Simulation summary

Task: estimate the vdW-DF-cx result for substitutional bismuth on the tellurium site in ordered GaTe0.5Se0.5 (P-6m2) (1/8 substitution).
Answer: computed gap between filled and empty levels 0.000 eV

Task: estimate the PBEsol result for rutile cobalt(II) fluoride (remark: doubtful).
Answer: computed gap between filled and empty levels 0.194 eV

Q: What does r²SCAN give for Ba2H6CoO6 (P21/c)?
A: The computed gap between filled and empty levels is 1.835 eV.

Task: estimate the PBE result for substitutional silicon on the gallium site (site 1 of 4) in ordered GaAs0.75Sb0.25 (R3m) (6.25% Si doping).
Answer: computed gap between filled and empty levels 0.000 eV

Task: estimate the PBE result for potassium cadmium antimonide (KCdSb) (P4/nmm).
Answer: computed gap between filled and empty levels 0.000 eV

Q: What does HSE06 give for substitutional phosphorus on the germanium site (site 3 of 5) in ordered Si0.375Ge0.625 (P3m1) (5% P doping) (remark: doubtful: the step to a band edge, which was taken from another method's bands, may not hold here)?
A: The computed gap between filled and empty levels is 0.000 eV.

Task: estimate the HSE06 result for Ta substituting for Os in pyrite-type OsS2 (Pa-3) (25% Ta).
Answer: computed gap between filled and empty levels 0.000 eV

Task: estimate the LDA result for neutral gallium on the indium site (site 2 of 3) in ordered In0.5Ga0.5Sb (P3m1) (calculated in a cell of 36 atoms).
Answer: computed gap between filled and empty levels 0.000 eV

Q: What does LDA give for Sn substituting for Hf (site 1 of 3) in Hf3SSe5 (P3m1) (1 in 12)?
A: The computed gap between filled and empty levels is 0.000 eV.

Task: estimate the HSE06 result for Fe substituting for Zn in wurtzite ZnS (P63mc) (5.56% Fe).
Answer: computed gap between filled and empty levels 3.202 eV, net spin moment of the cell 4 μB and largest spin moment on one atom 3.517 μB

Q: What does rev-vdW-DF2 give for neutral molybdenum on the selenium site in ordered MoSSe0.5Te0.5 (P3m1) (calculated in a cell of 24 atoms)?
A: The computed gap between filled and empty levels is 0.000 eV.

Task: estimate the PBE0 result for substitutional bismuth on the selenium site (site 3 of 3) in ordered MoSe1.5Te0.5 (P3m1) (1-in-12 doping, with -1.5% equibiaxial strain parallel to (0001)).
Answer: computed gap between filled and empty levels 0.000 eV

Task: estimate the PBEsol result for substitutional aluminum on the silicon site in ordered Si0.5Sn0.5 (R-3m) (1/14 substitution).
Answer: computed gap between filled and empty levels 0.000 eV

Q: What does r²SCAN give for substitutional gallium on the cadmium site in ordered Cd0.25Hg0.75Te (P-43m) (1/4 substitution)?
A: The computed gap between filled and empty levels is 0.000 eV.

Q: What does rev-vdW-DF2 give for substitutional molybdenum on the tin site (next to 6 S) in SnSSe (P3m1) (1/8 substitution)?
A: The computed gap between filled and empty levels is 0.000 eV.

Task: estimate the PBE+D3(BJ) result for substitutional lead on the indium site in ordered In0.25Ga0.75Se0.75S0.25 (P3m1) (ε_biaxial = +2%, strain plane (0001) in the ordered-cell basis, doping level 1/4) (remark: doubtful: the moment doesn't fit the electron count, so bands are partly filled on this k-mesh).
Answer: computed gap between filled and empty levels 0.000 eV

Task: estimate the r²SCAN result for substitutional tin on the indium site in GaAlInBP4 (Pm) (1/4 substitution).
Answer: computed gap between filled and empty levels 0.000 eV

Task: estimate the PBE+D3(BJ) result for substitutional cadmium on the indium site in TaInS2Se2 (Pm) (1/4 substitution).
Answer: computed gap between filled and empty levels 0.000 eV

Task: estimate the HSE06 result for a neutral N vacancy (site 4 of 8) in SnGe3Si2N8 (Pm) (28-atom cell).
Answer: computed gap between filled and empty levels 0.000 eV

Task: estimate the r²SCAN result for indium arsenide (InAs).
Answer: computed gap between filled and empty levels 0.080 eV

Task: estimate the PBEsol result for a neutral germanium self-interstitial in ordered Si0.5Ge0.5 (P1) (calculated in a cell of 36 atoms).
Answer: computed gap between filled and empty levels 0.000 eV

Task: estimate the HSE06 result for a neutral molybdenum-site vacancy in a sheet of molybdenum ditelluride (MoTe2) (calculated in a cell of 36 atoms).
Answer: computed gap between filled and empty levels 0.501 eV, net spin moment of the cell 2 μB and largest spin moment on one atom 0.463 μB

Q: What does PBE give for ordered In0.5Al0.5As0.5Sb0.5 (P2221)?
A: The computed gap between filled and empty levels is 0.048 eV.

Task: estimate the PBEsol result for neutral phosphorus on the aluminum site (next to 4 P) in Al3P2As (P3m1) (calculated in a cell of 24 atoms).
Answer: computed gap between filled and empty levels 0.000 eV